Simulation summary

TbReCo [No. 62] was studied in a learned potential, on a structure that the potential relaxed and DFT didn't, where its MLIP-relaxed volume (no DFT relaxation) equals 17.56 Å3/atom, its ΔEf with both energy and relaxation from an ML potential instead of DFT equals 0.012 eV atom⁻¹ and its energy relative to competing phases from a machine-learning potential, on a geometry optimized with the potential but not with DFT equals 192 meV atom⁻¹. Ho2BeAl2B7 [Amm2] was studied in r2SCAN meta-GGA, where its ρ equals 6.23 g/cm^3, its decomposition energy ΔEd (compound minus competing phases) equals 39 meV atom⁻¹ and its Fermi-level density of states equals 0.14 per eV per atom. Within r²SCAN+rVV10, HgCd3Te4 [P-43m] (temperature: 300) is found to have a c-axis lattice thermal conductivity at 300 K from the Boltzmann transport equation with r2SCAN of 1.22 W/m-K. Within r2SCAN meta-GGA, Ni2InGa [No. 25] is found to have a magnetic moment per atom of 0.00 μ_B/atom. CuSbTeSe [R3m] was studied in DFT (PBEsol), where its bulk modulus B equals 62 GPa. GdLuO3 [No. 32] was studied in r2SCAN meta-GGA, where its formation enthalpy equals -3.78 eV atom⁻¹. Within r2SCAN meta-GGA, VMnCoGa [No. 216] is found to have a V/N of 12.3 Å3/atom. Within r²SCAN+rVV10, the (010) surface of KNaGa2BiSb7 [Pmn21] is found to have a surface energy γ of 0.66 J/m2. Within r2SCAN meta-GGA, the (100) surface of NbPO2N2 [I41md] is found to have an E_vac − E_VBM of 6.59 eV. an AgMg2InS4(201) slab [No. 65] was studied in r2SCAN meta-GGA, where its E_vac − E_VBM equals 5.04 eV. a Zr3CdO(110) slab [No. 221] was studied in r2SCAN meta-GGA, where its surface energy γ equals 1.70 J/m2. HfTaZnGa4Ge [No. 3] (spin-orbit: if heavy) was studied in the bands' velocities (r²SCAN, with PBEsol's spin-orbit correction), where its plasma frequency (r2SCAN, with any SOC correction) equals 3.67 eV. Within B3LYP, ramsdellite-type TiO2 is found to have a magnetic moment per atom of 0.00 μ_B/atom. Within DFT (PBEsol), half-Heusler ScPtSb is found to have a magnetic moment per atom of 0.00 μ_B/atom. TlBaLaSc2Se2S4 [Cmmm] was studied in r2SCAN meta-GGA, where its V/N equals 27.5 Å3/atom. Within Boltzmann equation in PET-MAD, on a structure that the potential relaxed and DFT didn't, AgInTe2 [I-42d] (temperature: 300) is found to have a coherence (tunnelling) conductivity normalised to total κL at 300 K (BTE, MLIP force constants) of 5.31 %, a fraction of the scattering of heat-carrying phonons arising from four-phonon (4ph) processes at 300 K in a Boltzmann transport calculation with a machine learning interatomic potential (MLIP) of 32.5 %, a phonon MFP at 50% of cumulative κL at 300 K from the Boltzmann transport equation with an MLIP of 109.7 nm, a BTE-calculated a-axis lattice thermal conductivity κL at T = 300 K using a machine learning potential (MLP) of 1.68 W/m-K, a b-axis lattice thermal conductivity at 300 K (machine-learned interatomic potential, phonon BTE) of 1.68 W/m-K and a c-axis phonon thermal conductivity κph at T = 300 K (Boltzmann transport equation, MLFF) of 1.80 W/m-K. Experimentally, it has a thermal conductivity of 0.8 W/(m K) (chalcopyrite, polycrystal, total thermal conductivity) and a thermal conductivity of 0.015 W/(cm K) (chalcopyrite).